| Formula | Symmetry | Functional | Near-Fermi-level density of states (DOS, window half-width ≈ 0.2 eV) [states/eV per atom] | Average Fermi velocity [10⁵ m/s] |
|---|---|---|---|---|
| TaTiC2 (tantalum titanium carbide) | P4/mmm | revPBE | 0.291 | 7.064 |